Computed values

Crystal	Space group	Case	Theory	Remark	Substitution energy [eV]
W4S7Se	P3m1	Bi substituting for S (site 7 of 7), 1 in 21	LDA	doubtful: it includes the strain energy of another functional's geometry	3.02
SnGeSe4	No. 10	P(Se) defect (next to 2 Ge and 1 Sn), 1 out of 16	r²SCAN+D3(BJ)	-	1.80